compound & symmetry & case & functional & remark & result \\
\hline
FePt$_2$Ni & P4/mmm, no. 123 & - & vdW-DF-C09 & doubtful & mean Fermi speed 3.170 10⁵ m/s \\
AgAu$_2$Sn & F-43m, no. 216 & - & revPBE & - & mean Fermi speed 9.418 10⁵ m/s \\
rocksalt SnSb & - & - & PBEsol & - & mean Fermi speed 13.31 10⁵ m/s; G$_{VRH}$ 28.51 GPa; E$_{Hill}$ 73.81 GPa; c$_{11}$ 139.4 GPa; c$_{12}$ 20.01 GPa; c$_{44}$ 16.52 GPa \\
MoAg & Cmmm, no. 65 & +2% [001] uniaxial strain & PBEsol & doubtful & mean Fermi speed 4.930 10⁵ m/s \\
AuCu I & - & (001) plane strained biaxially by -1% & PBEsol & doubtful & mean Fermi speed 10.04 10⁵ m/s; elastic strain energy 1.389 meV per atom \\
CoSe & P63/mmc & -2.4% uniaxial strain along [0001] & r2SCAN & doubtful & mean Fermi speed 2.949 10⁵ m/s \\
simple cubic Sn & - & - & LDA & - & mean Fermi speed 13.53 10⁵ m/s \\
In$_2$NSb & P-4m2, no. 115 & - & LDA & - & mean Fermi speed 5.092 10⁵ m/s \\